Simulation summary

When CuS3Br (Pmna, orthorhombic) is calculated with r²SCAN+SOC, the r2SCAN gap with the coupling is 1.51 eV.
When Ra4CaS5 (R-3m, rhombohedral) is calculated with r²SCAN+SOC, the r2SCAN gap with the coupling is 2.57 eV.
We ran r²SCAN+SOC on Cs3K2InCl6 (C2/m, monoclinic) and found that its r2SCAN gap with the coupling is 3.53 eV.
We ran r²SCAN+SOC on Sr(XeF2)3(PF6)2 (C2/m, monoclinic) and found that its r2SCAN gap with the coupling is 3.58 eV.
Experiment gives SiO2 (hexagonal, P3121) a band gap of 8.9 eV (direct). When silica (P-1, triclinic) is calculated with r²SCAN+SOC, the r2SCAN gap with the coupling is 6.58 eV.
When In(SeO3)F (P21/m) is calculated with r²SCAN+SOC, the r2SCAN gap with the coupling is 3.54 eV.
We ran r²SCAN+SOC on Cs3Sr2PaS6 (C2/m) and found that its r2SCAN gap with the coupling is 2.26 eV.
In experiments on Li2SrSnS4 (I-42m), the band gap is 3.1 eV (tetragonal). We ran r²SCAN+SOC on Li2SrSnS4 (I-42m, tetragonal) and found that its r2SCAN gap with the coupling is 2.99 eV.